At the PBEsol level, CdAl2C (P63/mmc) shows a lowest optical phonon at the zone centre (negative if imaginary) of 25.92 cm⁻¹.

At the PBEsol level, PbZn3Se2Te2 (Pmm2) shows a lowest optical phonon at the zone centre (negative if imaginary) of 10.51 cm⁻¹.

At the PET-MAD-S 1.6 (machine-learned potential) level, TaNb2VN4 (Pmm2) (at 9 GPa) shows a lowest optical phonon at the zone centre (negative if imaginary) of 178.8 cm⁻¹.

At the rVV10 level, C6H13ClN2 (Cmc21) (external pressure of 1 GPa) shows a lowest optical phonon at the zone centre (negative if imaginary) of 56.24 cm⁻¹.

According to PBEsol, Sc2Rh4ZnAl (R-3m) has a lowest optical phonon at the zone centre (negative if imaginary) of 114.4 cm⁻¹.

According to PET-OMat-S (machine-learned potential), VCo3Ge3Si (R3) has a lowest optical phonon at the zone centre (negative if imaginary) of 111.2 cm⁻¹.

According to PBEsol, Y2OsNiGe4 (Amm2) has a lowest optical phonon at the zone centre (negative if imaginary) of 39.44 cm⁻¹.

At the rVV10 level, C2H16Ga9N (P21) shows a lowest optical phonon at the zone centre (negative if imaginary) of 21.46 cm⁻¹.

According to PBEsol, BaCd2P2 (P-3m1) (-1.5% isotropic strain within the (11-20) plane) has a lowest optical phonon at the zone centre (negative if imaginary) of 69.04 cm⁻¹.

According to PET-OMat-S (machine-learned potential), NiPtF6 (P312) has a lowest optical phonon at the zone centre (negative if imaginary) of 139.6 cm⁻¹.

According to optPBE-vdW, ZnAl2SnN4 (I-42m) has a lowest optical phonon at the zone centre (negative if imaginary) of 163.4 cm⁻¹.

According to HSE06, V2RhNi (P4/mmm) has a lowest optical phonon at the zone centre (negative if imaginary) of 121.6 cm⁻¹.

At the MACE-MPA-0 (machine-learned potential) level, UNi4Sn (F-43m) shows a lowest optical phonon at the zone centre (negative if imaginary) of 57.74 cm⁻¹.

According to PET-OMat-S (machine-learned potential), Hf3ZnO (Cmcm) has a lowest optical phonon at the zone centre (negative if imaginary) of 69.92 cm⁻¹.

At the PET-OMat-S (machine-learned potential) level, FeCuAs2O6 (R3) shows a lowest optical phonon at the zone centre (negative if imaginary) of 52.34 cm⁻¹.

At the rVV10 level, C22H14N2 (P21/c) (external pressure of 2 GPa) shows a lowest optical phonon at the zone centre (negative if imaginary) of 48.61 cm⁻¹.

At the PET-OMat-S (machine-learned potential) level, La2Ir3CuGa4 (P-4m2) shows a lowest optical phonon at the zone centre (negative if imaginary) of 16.66 cm⁻¹.

According to PBEsol, W2RuPt2Si4 (P3m1) has a lowest optical phonon at the zone centre (negative if imaginary) of 28.47 cm⁻¹.

According to MACE-MPA-0 (machine-learned potential), CaAuMg3 (I4mm) has a lowest optical phonon at the zone centre (negative if imaginary) of 84.85 cm⁻¹.

At the SevenNet-l3i5 (machine-learned potential) level, Ba3Tb2O5Cl2 (I4/mmm) shows a lowest optical phonon at the zone centre (negative if imaginary) of -61.02 cm⁻¹.

At the PET-OMat-S (machine-learned potential) level, NbRuCoGa (F-43m) shows a lowest optical phonon at the zone centre (negative if imaginary) of 184.0 cm⁻¹.

According to SevenNet-0+D3(BJ) (machine-learned potential), ordered Ga0.8Al0.2As0.6Sb0.4 (Imm2) has a lowest optical phonon at the zone centre (negative if imaginary) of 42.23 cm⁻¹.

According to SevenNet-0 (machine-learned potential), MnRh2In (P4/mmm) (-2% isotropic strain within the (001) plane) has a lowest optical phonon at the zone centre (negative if imaginary) of 109.7 cm⁻¹.

At the PBEsol level, ScVSb (I4/mmm) shows a lowest optical phonon at the zone centre (negative if imaginary) of 90.96 cm⁻¹.

According to PET-OMAD-S (machine-learned potential), Sn2Si2CGe3 (Cmm2) has a lowest optical phonon at the zone centre (negative if imaginary) of 60.46 cm⁻¹.

According to PET-OMat-S (machine-learned potential), Au3Mg4 (I4/mmm) has a lowest optical phonon at the zone centre (negative if imaginary) of 40.68 cm⁻¹.

At the SevenNet-l3i5+D3(BJ) (machine-learned potential) level, TiSHBr (R3m) shows a lowest optical phonon at the zone centre (negative if imaginary) of 127.4 cm⁻¹.

According to LDA, Co2CuSn (Fm-3m) has a lowest optical phonon at the zone centre (negative if imaginary) of 196.8 cm⁻¹.

According to PBEsol, PbCrF6 (I4/m) has a lowest optical phonon at the zone centre (negative if imaginary) of -32.24 cm⁻¹.

At the AM05 level, AlB2-type hafnium diboride (P6/mmm) (+3% uniaxial deformation along [0001], cell otherwise fixed) shows a lowest optical phonon at the zone centre (negative if imaginary) of 431.1 cm⁻¹.

According to EAM (force field), TaWNiAl (F-43m) has a lowest optical phonon at the zone centre (negative if imaginary) of 140.7 cm⁻¹.

At the SevenNet-l3i5 (machine-learned potential) level, MgGeTeO6 (P312) shows a lowest optical phonon at the zone centre (negative if imaginary) of 143.0 cm⁻¹.